First-principles data

When a neutral vacancy on the tungsten sublattice in D03 Ta3W (in the tungsten-rich limit) is calculated with r2SCAN, the defect formation energy (no ionic relaxation) is 4.13 eV and the Δμ_tot is 0.0 Bohr magnetons. We ran HSE06 on a phosphorus substitutional on selenium in orthorhombic Si2Se (space group Cmcm, no. 63) and found that its acceptor ionization energy (0/1-) is 0.28 eV and its charge-state transition level (0/1-) under the CBM is 0.22 eV. When a lithium substitutional on strontium in hexagonal Sr3(BO3)P (space group P63/mmc, no. 194) (4f position, fractional coordinates 1/3, 2/3, 0.6) is calculated with r2SCAN with HSE06 band edges (remark: further charges may be stable), the acceptor ionization energy (0/1-) is 0.78 eV and the charge-state transition level (0/1-) under the CBM is 2.13 eV. When Ba vacancy in Ba2ZnTeO6 (space group R-3m) (site 6c at 0 0 0.28, in the growth that favours it most) is calculated with r2SCAN with HSE06 band edges (remark: The perfect crystal gains by a distortion that a defect or a carrier set off in another calculation, so it is probably unstable at 0 K, and these numbers are for the undistorted form), the ΔEf(q = +2) with the Fermi energy at the VBM is 3.71 eV, the ΔEf(q = +1) with the Fermi energy at the VBM is 3.28 eV, the ΔEf(q = -1) with the Fermi energy at the VBM is 4.46 eV and the ΔEf(q = -2) with the Fermi energy at the VBM is 5.47 eV. We ran r2SCAN+rVV10 on the (001) face of tetragonal In2SnTe (space group I-42d, no. 122) (top layer half a layer of In, then SnTe, from the bulk band edges) and found that its E_vac − E_VBM is 4.45 eV. We ran r2SCAN+U on the (11-20) face of hexagonal Ba3Cr2WO9 (space group P63/mmc, no. 194) (top layer 2 O, then O) and found that its local magnetic moment of the topmost Cr atoms is 2.24 Bohr magnetons. When Nb vacancy in NbSe2Cl2 (space group P-1) (in the growth that favours it most) is calculated with r2SCAN+rVV10 with HSE06 band edges (remark: further charges may be stable), the ΔEf(q = -1) with the Fermi energy at the VBM is 2.42 eV, the ΔEf(q = -2) with the Fermi energy at the VBM is 4.01 eV and the ΔEf(q = -3) with the Fermi energy at the VBM is 6.06 eV. We ran r2SCAN+U+rVV10 on Sr2CoO2Br2 (space group I4/mmm) and found that its calculated direct band gap is 2.99 eV. When the (101) face of chalcopyrite Ga0.5Al0.5N (top layer half a layer of N, then Ga, from the bulk band edges) is calculated with r2SCAN, the E_vac − E_VBM is 6.96 eV. When antisite tellurium on the zinc sublattice in cubic ordered Mg0.75Zn0.25Te (space group P-43m, no. 215) is calculated with r2SCAN+rVV10 with HSE06 band edges, the unpaired electron number in the q = +2 state is 0.00, the unpaired electron number in the q = +1 state is 1, the unpaired electron number in the q = 0 state is 0.00, the unpaired electron number in the q = -1 state is 1 and the unpaired electron number in the q = -2 state is 0.00. When Be on Si's site in BeSiP2 (space group I-42d) (in the growth that favours it most) is calculated with r2SCAN with HSE06 band edges (remark: further charges may be stable), the ΔEf(q = 0) with the Fermi energy at the VBM is 2.06 eV, the ΔEf(q = -1) with the Fermi energy at the VBM is 2.36 eV and the ΔEf(q = -2) with the Fermi energy at the VBM is 3.02 eV. When a boron substitutional on germanium in orthorhombic ordered Sr0.5Ca1.5Ge (space group Pmc21, no. 26) (2a site at (0, 0.36, 0.76)) is calculated with r2SCAN with HSE06 band edges, the unpaired electron number in the q = +1 state is 2, the unpaired electron number in the q = 0 state is 1 and the unpaired electron number in the q = -1 state is 0.00. When a lithium substitutional on beryllium in cubic Zn3BeTe4 (space group P-43m, no. 215) (at the allowed chemical potentials that minimize its formation energy) is calculated with r2SCAN+rVV10 with HSE06 band edges, the ΔEf(q = 0) with the Fermi energy at the VBM is 0.83 eV and the ΔEf(q = -1) with the Fermi energy at the VBM is 0.92 eV. When a random alloy of Y0.492Ho0.508N (space group Fm-3m) is calculated with r2SCAN, the average Y–N nearest-neighbor distance is 2.44 Å and the average Ho–N nearest-neighbor distance is 2.43 Å. We ran r2SCAN with HSE06 band edges on interstitial O in zircon-type LuVO4 (space group I41/amd) and found that its emission bandwidth at 300 K for hole capture by a center of charge -2 is 0.67 eV. We ran r2SCAN on the (010) face of orthorhombic Sc3Fe2Si3 (space group Cmcm, no. 63) (top layer 2 Sc, then 2 Si) and found that its local magnetic moment of the topmost Fe atoms is 1.77 Bohr magnetons.